First-principles data

Within DFT-HSE06, Rb3CeTb2S6 in C2/m (remark: 4f levels left out) is found to have a calculated band gap of 2.92 eV.